DFT results

- ZrSe<sub>2</sub>Br<sub>2</sub> (C2/m, no. 12), neutral selenium self-interstitial (Se<sub>i</sub>), 30-atom cell, from the pure elements: vdW-DF (remark: doubtful: it includes the strain energy of another functional's geometry) defect formation energy 1.6 eV
- Zn<sub>5</sub>Ba (Cmcm, no. 63), lanthanum-on-barium substitution (La<sub>Ba</sub>), 1 in 4: BEEF-vdW substitution energy -0.2 eV
- CoMoGe<sub>4</sub> (Pmc2<sub>1</sub>, no. 26), (010)-oriented surface, 16.1 Å film: HISS (remark: doubtful: it includes the strain energy of another functional's geometry) surface energy 2.1 J/m2
- InCuPd<sub>2</sub> (P3m1, no. 156), (11-20)-oriented surface, 8.7 Å film: r2SCAN meta-GGA density of states within about 0.2 eV of the Fermi level 0.408 states/eV per atom
- TiSnSe4 (P2/c): HSE06+D3(BJ) calculated widest gap near the Fermi level 0.372 eV, calculated gap between filled and empty levels 0.372 eV
- SnAg<sub>4</sub>Sr<sub>2</sub>Ge<sub>3</sub> (P-4m2, no. 115), neutral vacancy on the silver sublattice (V<sub>Ag</sub>) (site 2 of 3), 30-atom cell: HSE06 hybrid DFT density of states within about 0.4 eV of the Fermi level 0.403 states/eV per atom
- Zn<sub>7</sub>CdSe<sub>2</sub>Te<sub>6</sub> (Pmm2, no. 25), neutral interstitial copper (Cu<sub>i</sub>), 32-atom cell, from the pure elements: DFT (PBEsol) defect formation energy 2.1 eV
- HgCd<sub>3</sub>S<sub>2</sub>Te<sub>2</sub> (P3m1, no. 156), (11-20)-oriented surface, 4.4 Å film: HSE06 hybrid DFT electron affinity 3.2 eV
- Pd20Te7 (R-3), Se substituting for Te (12-fold site), 1 in 14: SCAN+rVV10 (remark: doubtful: it includes the strain energy of another functional's geometry) substitution energy 0.9 eV
- BiMnCsCl<sub>6</sub> (P312, no. 149), (11-20)-oriented surface, 3.4 Å film: r2SCAN+rVV10 net moment 0.6 μB/atom
- RhIr (Pmmn, no. 59), (001)-oriented surface, 10.8 Å film: HSE06 hybrid DFT calculated band gap 0.0 eV
- Al<sub>6</sub>PtBa (P4/mmm, no. 123), neutral vacancy on the aluminum sublattice (V<sub>Al</sub>) (9-fold site), 32-atom cell: DFT (PBEsol) density of states within about 0.4 eV of the Fermi level 0.361 states/eV per atom